DFT results

According to r2SCAN+rVV10+SOC, TlAlPAs (space group No. 156) (remark: doubtful: it includes the strain energy of another functional's geometry) has a formation energy per atom of -0.2 eV atom⁻¹.

According to MACE-MPA-0+D3(BJ) (machine-learned potential), the barium strontium calcium sulfide BaSrCaS₃ (space group No. 12) has a formation energy per atom of -2.2 eV atom⁻¹.

According to optB86b-vdW, KRbBi2S4 (space group C2) (remark: doubtful: it includes the strain energy of another functional's geometry) has a formation energy per atom of -0.9 eV atom⁻¹.

According to AM05, the Rh-Pt-Zn-In compound RhPtZnIn (space group No. 47) (remark: doubtful: it includes the strain energy of another functional's geometry) has a formation energy per atom of -0.5 eV atom⁻¹.

According to DFT (r2SCAN), K₂MnI₅Br (space group No. 107) has a formation energy per atom of -1.2 eV atom⁻¹.

At the vdW-DF3-opt2 level, the Rh-Sn compound Rh₃Sn (space group No. 194) (remark: doubtful: it includes the strain energy of another functional's geometry) shows a formation energy per atom of -0.2 eV atom⁻¹.

At the DFT (r2SCAN) level, SnGeTe₄ (space group No. 112) (remark: doubtful: it relaxed to a cell whose proportions differ from the given one's by over 8%) shows a formation energy per atom of -0.1 eV atom⁻¹.

According to hybrid DFT (HSE06), the silver tin antimonide Ag₂SnSb₂ (space group No. 166) (remark: doubtful: it includes the strain energy of another functional's geometry) has a formation energy per atom of 0.2 eV atom⁻¹.

At the DFT (r2SCAN) level, the platinum copper boride Pt₂CuB (space group No. 164) shows a formation energy per atom of -0.1 eV atom⁻¹.

According to hybrid DFT (HSE06), the lanthanum yttrium gold germanide LaYAuGe (space group No. 38) has a formation energy per atom of -0.9 eV atom⁻¹.

At the DFT (PBEsol) level, MnCo5Pt2 (space group I4/mmm) shows a formation energy per atom of 0.0 eV atom⁻¹.

At the PET-MAD-S 1.6+D3(BJ) (machine-learned potential) level, K2YScTe4 (space group P2/m) shows a formation energy per atom of -1.6 eV atom⁻¹.

According to PET-MAD-S 1.6 (machine-learned potential), the Cu-Ag-Pd compound CuAg₂Pd (space group No. 139) has a formation energy per atom of 0.0 eV atom⁻¹.

According to hybrid DFT (HSE06), K₂YBiSeS₃ (space group No. 6) has a formation energy per atom of -1.4 eV atom⁻¹.

At the rVV10 level, Bi₄Te₄SeS (space group No. 10) shows a formation energy per atom of -0.3 eV atom⁻¹.

According to DFT (r2SCAN), Hf₄In₂CO (space group No. 164) has a formation energy per atom of -1.1 eV atom⁻¹.

According to hybrid DFT (HSE06), the potassium lead bismuth antimonide K₄Pb₂BiSb₃ (space group No. 8) has a formation energy per atom of -0.3 eV atom⁻¹.

At the DFT (LDA) level, Ti₂W₂GeSi (space group No. 99) shows a formation energy per atom of -0.4 eV atom⁻¹.

At the hybrid DFT (HSE06) level, GaIn3As4 (space group P-3m1) shows a formation energy per atom of 0.0 eV atom⁻¹.

At the PET-OMat-S (machine-learned potential) level, the Mg-Y-Sn compound MgYSn₂ (space group No. 139) shows a formation energy per atom of -0.5 eV atom⁻¹.

At the WC level, the copper scandium gallium selenide Cu₂ScGaSe₄ (space group No. 121) (remark: doubtful: it includes the strain energy of another functional's geometry) shows a formation energy per atom of -0.7 eV atom⁻¹.

At the DFT (LDA) level, MgSiO3 post-perovskite (space group Cmcm) (remark: doubtful: it includes the strain energy of another functional's geometry) shows a formation energy per atom of -3.0 eV atom⁻¹. Experiment gives MgSiO3 (α1) a formation enthalpy of -1548.9 kJ/mol (298 K).

At the hybrid DFT (HSE06) level, ZrAgSn (space group I4mm) shows a formation energy per atom of -0.1 eV atom⁻¹.

According to r2SCAN+rVV10, the Ni-Au-In compound NiAu₂In₄ (space group No. 166) has a formation energy per atom of -0.2 eV atom⁻¹.

At the r2SCAN+D3(BJ) level, TiSn3S3Se5 (space group P3m1) shows a formation energy per atom of -0.7 eV atom⁻¹.

According to MACE-MPA-0 (machine-learned potential), the Mo-W-Pt compound MoW₅Pt₂ (space group No. 12) has a formation energy per atom of 0.1 eV atom⁻¹.

At the DFT (r2SCAN) level, the Ba-Ag-Cu compound Ba₂AgCu (space group No. 123) shows a formation energy per atom of -0.1 eV atom⁻¹.

According to DFT (LDA), the cesium sodium arsenide CsNa₂As (space group No. 160) (remark: doubtful: it includes the strain energy of another functional's geometry) has a formation energy per atom of -0.4 eV atom⁻¹.

According to PET-OMat-S (machine-learned potential), the Li-Ga-Sn compound LiGaSn (space group No. 69) has a formation energy per atom of -0.2 eV atom⁻¹.

At the DFT (PBEsol) level, the tantalum molybdenum aluminum carbide Ta₃Mo₃Al₂C₄ (space group No. 156) shows a formation energy per atom of -0.3 eV atom⁻¹.

According to MACE-MPA-0 (machine-learned potential), the Fe-Ga-Al-Zn compound Fe₈Ga₂AlZn (space group No. 2) has a formation energy per atom of -0.1 eV atom⁻¹.

At the MACE-MPA-0 (machine-learned potential) level, the hafnium zirconium vanadium nitride HfZr₃V₄N₄ (space group No. 107) shows a formation energy per atom of -1.2 eV atom⁻¹.